Calculated properties

Mo<sub>3</sub>Ge<sub>2</sub> (P-1, triclinic) by r²SCAN → ρ<sub>calc</sub> 9.25 g/cm3, formation energy ΔE<sub>cp</sub> relative to the most competing phases 78 meV/atom, cohesive energy (E<sub>coh</sub>) 5.00 eV/atom, DOS at the Fermi level 0.44 per eV per atom
Zn<sub>2</sub>MoSiN<sub>4</sub> (Pc, monoclinic) by r²SCAN → ρ<sub>calc</sub> 6.23 g/cm3, formation energy ΔE<sub>cp</sub> relative to the most competing phases 39 meV/atom, cohesive energy (E<sub>coh</sub>) 4.71 eV/atom
BaCr<sub>2</sub>RuO<sub>6</sub> (P312, trigonal) by r²SCAN+U → ρ<sub>calc</sub> 5.63 g/cm3, formation energy ΔE<sub>cp</sub> relative to the most competing phases 334 meV/atom
LiMnTe<sub>2</sub> (Pbcn, orthorhombic) by r²SCAN → ρ<sub>calc</sub> 5.60 g/cm3, cohesive energy (E<sub>coh</sub>) 3.03 eV/atom, DOS at the Fermi level 0.32 per eV per atom
Li5BiO (P4/nmm) by r²SCAN → ρ<sub>calc</sub> 3.70 g/cm3, formation energy ΔE<sub>cp</sub> relative to the most competing phases 325 meV/atom, cohesive energy (E<sub>coh</sub>) 2.74 eV/atom, DOS at the Fermi level 0.18 per eV per atom
ZrGe<sub>2</sub>N<sub>4</sub> (P4<sub>1</sub>22, tetragonal) by r²SCAN → ρ<sub>calc</sub> 6.19 g/cm3, formation energy ΔE<sub>cp</sub> relative to the most competing phases 249 meV/atom, cohesive energy (E<sub>coh</sub>) 5.12 eV/atom
Ge<sub>2</sub>MoO<sub>7</sub> (I2<sub>1</sub>2<sub>1</sub>2<sub>1</sub>, orthorhombic) by r²SCAN → ρ<sub>calc</sub> 3.83 g/cm3, formation energy ΔE<sub>cp</sub> relative to the most competing phases 100 meV/atom, cohesive energy (E<sub>coh</sub>) 5.15 eV/atom
SnMo2O6 (P42/mnm) by r²SCAN+U+rVV10 → ρ<sub>calc</sub> 6.42 g/cm3, formation energy ΔE<sub>cp</sub> relative to the most competing phases 26 meV/atom
Ga<sub>2</sub>RuOS<sub>2</sub> (Pc, monoclinic) by r²SCAN+rVV10 → ρ<sub>calc</sub> 4.96 g/cm3, formation energy ΔE<sub>cp</sub> relative to the most competing phases 140 meV/atom, cohesive energy (E<sub>coh</sub>) 4.58 eV/atom, DOS at the Fermi level 0.14 per eV per atom
TiRuGe (Pnma, orthorhombic) by r²SCAN → ρ<sub>calc</sub> 8.10 g/cm3, cohesive energy (E<sub>coh</sub>) 5.59 eV/atom, DOS at the Fermi level 0.216 per eV per atom
CuSi<sub>3</sub> (R-3m, rhombohedral) by r²SCAN → ρ<sub>calc</sub> 3.46 g/cm3, formation energy ΔE<sub>cp</sub> relative to the most competing phases 42 meV/atom, cohesive energy (E<sub>coh</sub>) 4.46 eV/atom, DOS at the Fermi level 0.08 per eV per atom
YBiCo2Se5 (P21/m, No. 11) by r²SCAN+rVV10 → ρ<sub>calc</sub> 5.88 g/cm3, formation energy ΔE<sub>cp</sub> relative to the most competing phases 81 meV/atom, cohesive energy (E<sub>coh</sub>) 4.16 eV/atom, DOS at the Fermi level 0.09 per eV per atom
MnCo2Ir (I-4m2) by r²SCAN → ρ<sub>calc</sub> 12.26 g/cm3, formation energy ΔE<sub>cp</sub> relative to the most competing phases 173 meV/atom, cohesive energy (E<sub>coh</sub>) 5.01 eV/atom, DOS at the Fermi level 0.71 per eV per atom
YOsO4 (P2/c) by r²SCAN → ρ<sub>calc</sub> 7.70 g/cm3, formation energy ΔE<sub>cp</sub> relative to the most competing phases 56 meV/atom, cohesive energy (E<sub>coh</sub>) 6.21 eV/atom
MoAlB MAB phase by r²SCAN → ρ<sub>calc</sub> 6.41 g/cm3, formation energy ΔE<sub>cp</sub> relative to the most competing phases -44 meV/atom, cohesive energy (E<sub>coh</sub>) 5.62 eV/atom, DOS at the Fermi level 0.22 per eV per atom; vs experimental value: density = 6.373 g/cm³
TaNbGe<sub>2</sub>As<sub>6</sub> (C2/m, monoclinic) by r²SCAN+rVV10 → ρ<sub>calc</sub> 7.17 g/cm3, formation energy ΔE<sub>cp</sub> relative to the most competing phases 74 meV/atom, DOS at the Fermi level 0.07 per eV per atom
GeIrO3 (R-3) by r²SCAN → ρ<sub>calc</sub> 7.06 g/cm3, formation energy ΔE<sub>cp</sub> relative to the most competing phases 495 meV/atom, cohesive energy (E<sub>coh</sub>) 4.79 eV/atom, DOS at the Fermi level 0.29 per eV per atom
Hf<sub>2</sub>Ga<sub>2</sub>N (P4/nmm, tetragonal) by r²SCAN → ρ<sub>calc</sub> 9.36 g/cm3, formation energy ΔE<sub>cp</sub> relative to the most competing phases 390 meV/atom, cohesive energy (E<sub>coh</sub>) 5.32 eV/atom, DOS at the Fermi level 0.31 per eV per atom
SrCuCrF6 (P-31c) by r²SCAN+U → ρ<sub>calc</sub> 4.04 g/cm3, formation energy ΔE<sub>cp</sub> relative to the most competing phases 107 meV/atom
MgAl<sub>2</sub>O<sub>4</sub> (R-3m, rhombohedral) by r²SCAN → ρ<sub>calc</sub> 3.26 g/cm3, formation energy ΔE<sub>cp</sub> relative to the most competing phases 169 meV/atom, cohesive energy (E<sub>coh</sub>) 5.98 eV/atom; vs experimental value: MgAl2O4 (Fd-3m): cohesive energy = 6.101 eV per atom; MgAl2O4 (spinel, Fd-3m): density = 3.6 g/cm³ (298 K)
GdAc5O8 (P3m1) by r²SCAN → ρ<sub>calc</sub> 8.52 g/cm3, formation energy ΔE<sub>cp</sub> relative to the most competing phases 47 meV/atom, cohesive energy (E<sub>coh</sub>) 6.57 eV/atom
CuRh<sub>2</sub>O<sub>4</sub> (Pnma, orthorhombic) by r²SCAN+U → ρ<sub>calc</sub> 7.42 g/cm3, formation energy ΔE<sub>cp</sub> relative to the most competing phases 11 meV/atom
KBiRe2O6 (Pmn21) by r²SCAN+rVV10 → ρ<sub>calc</sub> 9.47 g/cm3, formation energy ΔE<sub>cp</sub> relative to the most competing phases 187 meV/atom, cohesive energy (E<sub>coh</sub>) 5.21 eV/atom
BiCu<sub>3</sub>SnS<sub>4</sub> (Cm, monoclinic) by r²SCAN+rVV10 → ρ<sub>calc</sub> 5.74 g/cm3, formation energy ΔE<sub>cp</sub> relative to the most competing phases 29 meV/atom, cohesive energy (E<sub>coh</sub>) 3.77 eV/atom, DOS at the Fermi level 0.46 per eV per atom
TiCu2 (I4/mmm) by r²SCAN → ρ<sub>calc</sub> 7.35 g/cm3, cohesive energy (E<sub>coh</sub>) 4.27 eV/atom, DOS at the Fermi level 0.304 per eV per atom
ScGeNbO6 (P21/c) by r²SCAN → ρ<sub>calc</sub> 5.25 g/cm3, formation energy ΔE<sub>cp</sub> relative to the most competing phases 56 meV/atom, cohesive energy (E<sub>coh</sub>) 6.28 eV/atom
FeSnSe<sub>3</sub> (I-4m2, tetragonal) by r²SCAN+rVV10 → ρ<sub>calc</sub> 5.77 g/cm3, formation energy ΔE<sub>cp</sub> relative to the most competing phases 343 meV/atom, cohesive energy (E<sub>coh</sub>) 3.38 eV/atom, DOS at the Fermi level 0.43 per eV per atom
WGaSi (Cmce, orthorhombic) by r²SCAN → ρ<sub>calc</sub> 9.49 g/cm3, formation energy ΔE<sub>cp</sub> relative to the most competing phases 188 meV/atom, cohesive energy (E<sub>coh</sub>) 5.17 eV/atom, DOS at the Fermi level 0.35 per eV per atom
Mn<sub>2</sub>TcSi (I4/mmm, tetragonal) by r²SCAN → ρ<sub>calc</sub> 7.43 g/cm3, formation energy ΔE<sub>cp</sub> relative to the most competing phases 164 meV/atom, cohesive energy (E<sub>coh</sub>) 4.54 eV/atom, DOS at the Fermi level 0.75 per eV per atom
Y<sub>6</sub>CrGe (P4/mmm, tetragonal) by r²SCAN → ρ<sub>calc</sub> 4.84 g/cm3, formation energy ΔE<sub>cp</sub> relative to the most competing phases 162 meV/atom, cohesive energy (E<sub>coh</sub>) 4.16 eV/atom, DOS at the Fermi level 0.62 per eV per atom
Sr2YMn2FeO9 (P3) by r²SCAN+U → ρ<sub>calc</sub> 5.70 g/cm3, formation energy ΔE<sub>cp</sub> relative to the most competing phases 13 meV/atom
AlO(OH) (Pmn21) by r²SCAN → ρ<sub>calc</sub> 3.53 g/cm3, formation energy ΔE<sub>cp</sub> relative to the most competing phases 26 meV/atom, cohesive energy (E<sub>coh</sub>) 5.37 eV/atom; vs experimental value: density = 3.533 g/cm³ (δ)